the reaction SiHBr2* → SiBr2* + H* on Mo(111) by r²SCAN+rVV10//rev-vdW-DF2 (remark: the same calculation in rev-vdW-DF2 missed its lab check; the path may rise further; only an estimate, as no saddle converged; further bonds break past the saddle) → E_a from the adsorbed reactant 0.25 eV
H-transfer step from adsorbed CHCCHCO to the Co(0001) surface, CHCCHCO* → CCCHCO* + H* by optB88-vdW//rev-vdW-DF2 (remark: the same calculation in rev-vdW-DF2 missed its lab check) → E_a from the adsorbed reactant 1.06 eV, transition-state level on the energy profile, with the gas-phase reactant as zero -2.62 eV